Simulation summary

Task: estimate the r2SCAN+rVV10 result for a surface Al atom (bonded to 6 Ru and 4 Al, and to 2 C and Ru of the adsorbate; 0.1 Å below the adsorbate-free surface's top heavy atom) beside reacted tricarbonyl(2,3-dimethylbutadiene)ruthenium (split into C8H10O2Ru (on Al and Ru) and CO (on Ru)) on clean RuAl(110) (adsorbate coverage of 1.00 per nm²) (remark: other products may be lower).
Answer: length of the Al-Ru bond to the adsorbed species 2.58 Å